Computed values

[HISS] vacancy on the Si site near the Al2O3-on-4H-SiC(0001) interface, 5.9 Å into the 4H-SiC from interface 1, the Si face, (0001), of 4H-SiC against Al2O3, at a site bonded to 4 C, Fermi level at the VBM of 4H-SiC, against Si (remark: one site in one model; not checked against measurements): defect formation energy E_f for q = -1 = 10.04 eV, defect formation energy E_f for q = -2 = 12.87 eV, defect formation energy E_f for q = -3 = 16.01 eV, defect formation energy E_f for q = -4 = 19.65 eV